{"compound": "Ta(110) with 0.8×10¹⁴ F/cm² on its terrace", "system": "etch step *TaO + *F → TaOF(g) (the Ta is an adatom, and takes F from the terrace), simulation cell with a 1.23 nm² cross-section parallel to the surface", "method": "rev-vdW-DF2//r2SCAN+rVV10", "remark": "not checked against measurements; a higher saddle may lie on the way", "reverse barrier from the adsorbed products [eV]": 0.72, "overall activation barrier including product desorption (maximum energy increase from any state to a subsequent one) [eV]": 5.43}
{"compound": "N vacancy near the interface of SiO2 on the polar faces of GaN", "system": "0.7 Å into the GaN from interface 2, the N face, (000-1), of GaN against SiO2, total charge +1, reaction: among the atoms of the N vacancy + H2, a step that breaks Ga-H and Si-H and forms Ga-H and Si-H", "method": "DFT-r2SCAN", "remark": "one path at one site in one model; a more direct path may be much lower; the products have a lower arrangement; not checked against measurements", "activation energy of the reverse reaction [eV]": 0.47}
{"compound": "amorphous SiO2 surface with 1.4 free OH/nm²", "system": "etch step (*O)2SiF2 + HF(g) + H2O(g) → (*O)SiF3 + *OH + H2O(g) (HF breaking the Si-O back bond, with H2O as the proton's relay; once the site has reacted with 1 HF), at the Si atom initially bonded to two F (1.58, 1.58 Å) and two O (1.59, 1.60 Å), 1.60 Å bond cleaved, 1.45 nm² surface cell", "method": "rev-vdW-DF2//r2SCAN+rVV10", "remark": "r2SCAN+rVV10 missed its lab check on barriers; a higher saddle may lie on the way; one patch of a glass that a learned potential made; one site of one small amorphous model; the saddle covers only a later part of the step; the saddle covers only part of the step; the saddle may be that of another motion; the surface is metastable, as it has a lower form", "reverse barrier from the adsorbed products [eV]": 0.74}
{"compound": "a Si dangling bond (backed by three C) near the interface of SiO2 on the polar faces of 4H-SiC", "system": "0.8 Å into the 4H-SiC from interface 1, the Si face, (0001), of 4H-SiC against SiO2, total charge 0, reaction: Si-H + H′2 → Si-H′ + HH′", "method": "DFT-HSE06", "remark": "one path at one site in one model; an end point may not be fully relaxed; the products have a lower arrangement; this method missed its lab check", "activation energy of the reverse reaction [eV]": 2.70}
{"compound": "Si(100)(2×1)-Cl, one Cl atop each dimer atom", "system": "etch step (*Si)GeCl3 + *Si-Cl → *Si-*Si + GeCl4(g), where the two that stay were already bonded before the step (GeCl4 leaving, with a neighbour's Cl; once the site has reacted with 2 Cl2; Ge in place of the reacting Si atom), simulation cell with a 1.18 nm² cross-section parallel to the surface", "method": "RPBE//r2SCAN+rVV10", "remark": "r2SCAN+rVV10 missed its lab check on barriers; includes the strain of a crowded layer", "reverse barrier from the adsorbed products [eV]": 1.75}
{"compound": "β-Si3N4(0001) surface with 6.0 NH2 and 6.0 NH groups per nm²", "system": "etch step (*N)2(*NH)Si(NH2) + HF(g) + HF(g) → (*N)(*NH)SiF(NH2) + *NH + HF(g) (HF breaking the Si-N back bond (to *N), with a second HF as the proton's relay), simulation cell with a 1.50 nm² cross-section parallel to the surface", "method": "r2SCAN+rVV10", "remark": "this method missed its lab check on barriers; a higher saddle may lie on the way; the saddle covers only a later part of the step; the saddle covers only part of the step", "reverse barrier height referenced to an intermediate [eV]": 0.12}
{"compound": "hydroxylated wurtzite ZnO(0001) (5.6 bridging OH nm⁻²)", "system": "reaction OH* + H2S → SH* + H2O (surface group's replacement), cell cross-section 1.08 nm² parallel to the surface", "method": "rev-vdW-DF2//r2SCAN+rVV10", "remark": "not checked against measurements; a barrierless path may exist; a higher saddle may lie on the way; the polar slab has an unscreened field; the product isn't quite the equation's; the saddle covers only a later part of the step; the saddle covers only part of the step", "reverse barrier from the adsorbed products [eV]": 0.43}
{"compound": "Si dangling bond back-bonded to three C atoms near the Al2O3/4H-SiC(0001) interface", "system": "0.9 Å into the 4H-SiC from interface 1, the Si face, (0001), of 4H-SiC against Al2O3, total charge +1, reaction: Si-H → bare Si + H in a nearby bond", "method": "DFT-r2SCAN", "remark": "one path at one site in one model; the end is hardly a minimum; the same calculation in HSE06 missed its lab check", "activation energy of the reverse reaction [eV]": 0.02}
{"compound": "GaN(0001) with 0.75 ML Cl (relative to top-layer Ga)", "system": "ligand transfer Cl* + Hhfac → hfac* + HCl, which hands hfac to a top Ga atom (originally bonded to 3 N and 2 Cl), simulation cell with a 1.05 nm² cross-section parallel to the surface", "method": "ωB97M-V//r2SCAN+rVV10", "remark": "r2SCAN+rVV10 missed its lab check on barriers; a higher saddle may lie on the way; a lower path may exist; other bonds change too; the polar slab has an unscreened field", "reverse barrier from the adsorbed products [eV]": 0.22}
{"compound": "an O vacancy near the interface of HfO2/SiO2 on Si0.75Ge0.25(001) strained to Si", "system": "0.3 Å into the Si0.75Ge0.25 from interface 1, the upper (001) face of Si0.75Ge0.25 against SiO2, total charge 0, reaction: Si-Si + H2S → Si-SH + H-Si", "method": "RPBE", "remark": "one path at one site in one model; an end point may not be fully relaxed; more than one step, with one saddle converged; the path dips below its end; not checked against measurements", "activation energy of the reverse reaction [eV]": 0.03}
{"compound": "Si DB backed by three Si atoms near the Si(001)/HfO2 interface", "system": "0.7 Å into the Si from interface 2, the lower (001) face of Si against HfO2, total charge 0, reaction: Si-Cl + H2O → Si-OH + HCl", "method": "DFT-HSE06", "remark": "one path at one site in one model; an end point may not be fully relaxed; the path dips below its end; not checked against measurements", "activation energy of the reverse reaction [eV]": 1.21, "ΔE = E_final − E_initial [eV]": -0.28}
{"compound": "bare hexagonal La2O3(0001)", "system": "reaction MoO2Cl2 → MoO2Cl* + Cl* (dissociative adsorption), cell cross-section 1.20 nm² parallel to the surface", "method": "HSE06-D3(BJ)//r2SCAN+rVV10", "remark": "r2SCAN+rVV10 missed its lab check on barriers; a higher saddle may lie on the way; a lower path may exist; the saddle covers only a later part of the step; the saddle covers only part of the step", "E_rev‡, largest minimum-to-saddle rise [eV]": 1.03}
{"compound": "(100)-oriented MgO with a clean surface", "system": "ligand transfer O* + PF5 → O-PF4* + F*, which hands F to a top Mg atom (originally bonded to 5 O), simulation cell with a 1.41 nm² cross-section parallel to the surface", "method": "rev-vdW-DF2//r2SCAN+rVV10", "remark": "not checked against measurements; a higher saddle may lie on the way; a lower path may exist; includes a rearrangement of the surface; the saddle covers only part of the step; the saddle may be that of another motion", "Ea,rev [eV]": 0.24}
{"compound": "As_2O≡Ga• near Al2O3 on cation-terminated In0.5Ga0.5As(001)", "system": "0.5 Å into the In0.5Ga0.5As from interface 2, the lower cation-terminated (001) face of In0.5Ga0.5As against Al2O3, total charge 0, reaction: Ga• + H2S → Ga-SH + H", "method": "RPBE", "remark": "one path at one site in one model; the released atom ends up bonded, not free; the end is hardly a minimum; not checked against measurements", "activation energy of the reverse reaction [eV]": 0.02, "ΔE = E_final − E_initial [eV]": 0.94}
{"compound": "clean Al(111)", "system": "reaction RuO4 → RuO3* + O* (dissociative adsorption), cell cross-section 1.10 nm² parallel to the surface", "method": "rev-vdW-DF2//r2SCAN+rVV10", "remark": "r2SCAN+rVV10 missed its lab check on barriers; a higher saddle may lie on the way; a lower path may exist; other bonds change too; the saddle covers only a later part of the step; the saddle covers only part of the step", "reverse reaction barrier [eV]": 1.56}
{"compound": "Ge(111), with one H on each top Ge atom", "system": "etch step (*Ge)GeF3 + HF(g) → *GeH + GeF4(g) (HF breaking the last Ge-Ge back bond; once the site has reacted with 2 HF), 1.25 nm² cell", "method": "RPBE//r2SCAN+rVV10", "remark": "r2SCAN+rVV10 missed its lab check on barriers; a barrierless path may exist; may include the relief of strain in an etched pit; other bonds change too", "reverse barrier from the adsorbed products [eV]": 1.12}